First-principles data

GaN (P6₃mc), Be substituting for Ga at an a-type threading edge dislocation (TED), Burgers vector 1/3⟨11-20⟩, line along [0001], glide plane (1-100), core structure: 5/7 ring, one defect per 10.4 Å of line; DFT-r2SCAN; distance from Be to its nearest atom (in the bulk, charge -1): 1.83 Å; Löwdin charge of Be (in the bulk, charge -1): 1.56 e